Calculated properties

* Na2SmTbSe4 (P2/m): r2SCAN+rVV10 atomic volume 26 Å³ per atom
* Cu6NbO8 (I422): HSE computed band gap E$_g$ 0.8 eV
* LiCrP2Se6 (C2): r2SCAN+rVV10 effective mass of holes within the layers 1.2 m_0, hole DOS mass m$_{dh}$ 1.4 m_0, effective density of states in the valence band at 300 K 3.9e+19 per cm³, ΔE to next VB (same spin) 0.27 eV, separation of the valence-band edges of the two spin channels 0.34 eV
* MgHf$_3$Zn$_4$ (Pmmm): r²SCAN (ρλ)_max (worst transport axis) 23.8 ×10⁻¹⁶ Ω m²
* KEuMnH$_6$ (F-43m): r²SCAN nearest-neighbour Mn–H distance 1.65 Å, nearest-neighbour Eu–H distance 2.68 Å, nearest-neighbour K–H distance 2.68 Å
* Rb3ScU2Se6 (C2/m): r2SCAN+rVV10 saturation magnetization 0.19 T
* Ba$_2$Bi$_2$CuZnF$_{14}$ (C2/c): r2SCAN+U electron occupation of the 3d subshell per copper atom 9.1, Cu 3d-band center vs. VBM (occupied states) -2.68 eV, electron occupation of the 3d subshell per zinc atom 9.9, Zn 3d-band center vs. VBM (occupied states) -3.56 eV, electron occupation of the 2p subshell per fluorine atom 5.7, F 2p-band center vs. VBM (occupied states) -2.56 eV
* RbCrTe$_2$ (R3m): r2SCAN+rVV10 effective density of states in the valence band at 300 K 6.1e+19 per cm³, ΔE to next VB (same spin) 0.00 eV, separation of the valence-band edges of the two spin channels 0.16 eV
* La$_8$Al (I4/mmm): r²SCAN bulk modulus B$_0$ 28 GPa
* Sr3Y2UP6 (C2/m): r²SCAN r2SCAN gap without SOC 0.86 eV
* RbCrV$_2$O$_7$ (P2/c): r2SCAN+U shifted to the HSE06 gap direct absorption onset at α = 1 μm⁻¹ 3.39 eV, computed absorption edge offset above E$_g$ 0.27 eV, direct absorption onset at α = 10 μm⁻¹ 3.50 eV, direct absorption coefficient at 589 nm 0.00 per μm, ideal solar cell efficiency η (thickness L = 0.5 μm, direct absorption) 1.7 %
* Y$_2$Ga$_3$Al$_2$ (Cmcm): r²SCAN ω$_p$ 3.75 eV, root mean square (RMS) electron velocity on the Fermi surface 4.54 ×10⁵ m/s, ρλ 16.5 ×10⁻¹⁶ Ω m², ħω_p,min 2.33 eV, highest plasma frequency ω$_p$ in any direction 4.86 eV, figure of merit ρλ along the optimal transport axis 10.1 ×10⁻¹⁶ Ω m²
* C2H10Li2N2O8S2 (C2/c): r2SCAN+rVV10 shifted to the HSE06 gap n(0) 1.57, electronic dielectric constant 2.46, refractive index at 589 nm 1.58, long-wavelength Δn 0.008, refractive-index anisotropy at 589 nm 0.008, Abbe value 88
* BaAg2SiTeS3 (Cm): r2SCAN+rVV10 mean Bader atomic volume of silver 22.3 Å^3, mean Bader atomic volume of barium 26.8 Å^3, mean Bader atomic volume of silicon 7.4 Å^3, mean Bader atomic volume of tellurium 35.8 Å^3, mean Bader atomic volume of sulfur 27.9 Å^3
* Mn$_2$Fe$_3$Sn(PO$_4$)$_6$ (P1): r2SCAN+U nearest-neighbour P–O distance 1.51 Å, nearest-neighbour Fe–O distance 1.91 Å, nearest-neighbour Sn–O distance 1.97 Å, nearest-neighbour Mn–O distance 2.08 Å
* BaEuAg$_2$S$_2$F$_2$ (P4mm): r²SCAN L* 50, colour parameter a* -2, colour coordinate b* -2, C* 2
* Rb$_6$Cl$_5$F (C2/m): r2SCAN+rVV10 nearest-neighbour Rb–F distance 2.96 Å, nearest-neighbour Rb–Cl distance 3.19 Å
* CaLa2ScTe4 (P2/m): r2SCAN+rVV10 calcium electric field gradient (V$_{zz}$) 0.13 ×10²¹ V/m², EFG asymmetry parameter η at the Ca site 0.10, modulus of the calcium nuclear quadrupole coupling e²Qq/h 0.130 MHz, highest NQR transition frequency for Ca 0.028 MHz, scandium electric field gradient (V$_{zz}$) -0.17 ×10²¹ V/m², EFG asymmetry parameter η at the Sc site 0.53
* Ta$_3$Fe$_8$Ga (P3m1): r²SCAN m(Ga) -0.06 μB
* Ag$_2$CrO$_2$ (P-3m1): r2SCAN+U magnetic moment per atom 0.6 μB/atom
* KSbF$_4$ (Pmmn): r²SCAN bulk modulus B$_0$ 20 GPa
* CeCm$_4$N$_5$ (R-3m): r²SCAN reflectance at 450 nm 28 %, reflectance at 550 nm 28 %, reflectance at 633 nm 32 %, reflectance at 650 nm 32 %
* SrCaPd$_4$ (F-43m): r²SCAN N_4d(E$_F$) of Sr in states/(eV·Sr atom) 0.22, N_3d(E$_F$) of Ca in states/(eV·Ca atom) 0.13, N_4d(E$_F$) of Pd in states/(eV·Pd atom) 0.35
* Tl2VBr2Cl4 (C2/m): r2SCAN+U+rVV10 ΔE to next VB (same spin) 0.03 eV
* HfPd$_4$Zn$_2$Sn (P4/mmm): r²SCAN nearest-neighbour Pd–Sn distance 2.74 Å, nearest-neighbour Pd–Zn distance 2.74 Å, nearest-neighbour Hf–Pd distance 2.76 Å
* Cs$_4$HgP$_2$S$_8$ (P-1): r2SCAN+rVV10 energy separation between the two highest valence bands 0.03 eV
* La$_8$RuAu$_2$ (C2/m): r²SCAN L* 83, colour parameter a* 0.00, colour coordinate b* 4, C* 4
* SrCu4Si2 (Cmmm): r²SCAN electron occupation of the 3d subshell per copper atom 9.8, centroid of the occupied Cu 3d PDOS (E$_F$ = 0) -3.31 eV, electron occupation of the 3p subshell per silicon atom 3.5, centroid of the occupied Si 3p PDOS (E$_F$ = 0) -3.20 eV
* NiV3O8 (C2): r2SCAN+U elastic constant C$_{44}$ 19.2 GPa, elastic constant C$_{55}$ 19.5 GPa, elastic constant C$_{66}$ 3.3 GPa, elastic constant C$_{15}$ -4.8 GPa, elastic constant C$_{25}$ -1.8 GPa, elastic constant C$_{35}$ 2.4 GPa
* IrAuSb$_4$ (P2$_1$/c): r²SCAN average interband ε₂ between 800 and 2500 nm 25
* La3Se2S (I4/mmm): r2SCAN+rVV10 ε$_2$^inter(0.5 eV) 17, ε$_2$^inter(0.75 eV) 7.7, ε$_2$^inter(1 eV) 4.1, ε$_2$^inter(1.25 eV) 2.6, ε$_2$^inter(1.5 eV) 2.3, ε$_2$^inter(2 eV) 1.9
* SrZrTiIr$_2$ (I-4m2): r²SCAN shear elastic modulus 28.4 GPa, tensile modulus 79.0 GPa, Poisson's ratio σ 0.39, crystal density 9.36 g cm⁻³, K 121 GPa, universal anisotropy index (5G_V/G$_R$ + K$_V$/K$_R$ − 6) 1.4